Simulation summary

InGa₂PBi₂ in P3m1 by r2SCAN+D3(BJ) (remark: doubtful: it includes the strain energy of another functional's geometry) -> energy of formation -0.01 eV/atom
PtGa₂S₄ in C2/m by PET-OMat-S (machine-learned potential) (remark: doubtful: it includes the strain energy of another functional's geometry) -> energy of formation -0.44 eV/atom
CsTlCu₂Cl₄ in I222 by r2SCAN+SOC -> energy of formation -1.13 eV/atom
VMoIrCu in Pmmm by PET-OMat-S (machine-learned potential) -> energy of formation -0.12 eV/atom
ordered HgSi₀.₅Ge₀.₅P₀.₅As₁.₅ in P1 by HSE06 hybrid DFT -> energy of formation -0.06 eV/atom
NaCu3TiS4 in P-43m by r2SCAN meta-GGA -> energy of formation -0.95 eV/atom
CaAgSeI in R-3m by DFT-LDA -> energy of formation -1.30 eV/atom
IrMnTe4 in P2/m by vdW-DF-cx (remark: doubtful: it includes the strain energy of another functional's geometry) -> energy of formation -0.10 eV/atom
In₄N₃P in Cm by GGA-PBEsol -> energy of formation 0.03 eV/atom
BaMgAg₂Zn in Imm2 by PET-MAD-S 1.6 (machine-learned potential) -> energy of formation -0.19 eV/atom
Y₂PdAg in Fm-3m by BEEF-vdW -> energy of formation -0.58 eV/atom
Ca2Cu2SiGe in P-6m2 by vdW-DF-cx (remark: doubtful: it relaxed to a cell whose proportions differ from the given one's by over 8%) -> energy of formation -0.44 eV/atom
BaPt₄Mg in F-43m by MS-PBEl -> energy of formation -0.58 eV/atom
W₆AlGa₂C₃ in Cm by HSE06 hybrid DFT -> energy of formation 0.09 eV/atom
Cd2Mg4S3Se3 in P3m1 by PET-MAD-S 1.6 (machine-learned potential) -> energy of formation -1.31 eV/atom
BaPbTe2 in R3m by r2SCAN meta-GGA -> energy of formation -1.24 eV/atom
BeZn₃Te₄ in Pm by MACE-MPA-0 (machine-learned potential) -> energy of formation -0.45 eV/atom
KBiSTe in R3m by PET-OMAD-S (machine-learned potential) -> energy of formation -0.70 eV/atom
HfZrCO in P4/mmm by optB88-vdW (remark: doubtful: it includes the strain energy of another functional's geometry) -> energy of formation -1.89 eV/atom
ordered CdSnS₀.₅Se₁.₅ in Pmm2 by r2SCAN meta-GGA -> energy of formation -0.52 eV/atom
NiAg₈ in I4/mmm by MACE-MPA-0 (machine-learned potential) -> energy of formation 0.08 eV/atom
TaAu in P4/mmm by PET-OMat-S (machine-learned potential) -> energy of formation -0.05 eV/atom
ordered MgTe₀.₅S₀.₅ in Cm by revTPSS -> energy of formation -1.15 eV/atom
Ni₂Si in P-62m by r2SCAN meta-GGA -> energy of formation -0.53 eV/atom; vs experimental value: Ni2Si (anti-PbCl2 type, low-temperature form, Pnma): formation enthalpy -132 kJ/mol (298 K)
ordered PtGe₀.₅Si₀.₅ in Pmn2₁ by r2SCAN meta-GGA -> energy of formation -0.58 eV/atom
ordered CaPd₂Si₀.₅Ge₀.₅As in Amm2 by SevenNet-0 (machine-learned potential) -> energy of formation -0.79 eV/atom
AgInSn in P4₂/mmc by GGA-PBEsol -> energy of formation -0.03 eV/atom
Rh₂IrAl₃ in P4/mmm by LAK -> energy of formation -1.12 eV/atom
Hf₃Zn₂CdGa₆ in C2/m by PET-OMat-S (machine-learned potential) -> energy of formation -0.33 eV/atom
ordered Ba₀.₅Sr₀.₅Mg₂InGa in Amm2 by r2SCAN meta-GGA -> energy of formation -0.39 eV/atom
Sc₂NiAg in P4/mmm by r2SCAN meta-GGA -> energy of formation -0.38 eV/atom
FePd5 in P-62m by DFT-LDA (remark: doubtful: it includes the strain energy of another functional's geometry) -> energy of formation 0.00 eV/atom